First-principles data

r²SCAN run on HfZnGaAl (space group Pmmm), (110) slab finished: surface energy = 1.7 J/m²
r2SCAN+U+rVV10 run on Cu₃Ta₂O₈ (space group P1̄), (011̄) slab finished: surface energy = 1.1 J/m²
r²SCAN run on Na₂CaP₂O₇ (space group P1̄), (001) slab, alternative slab cut (remark: perhaps lowered by a distortion) finished: surface energy = 0.5 J/m²
r²SCAN run on PtSbAs (space group Pnma), (101) surface finished: surface energy = 0.8 J/m²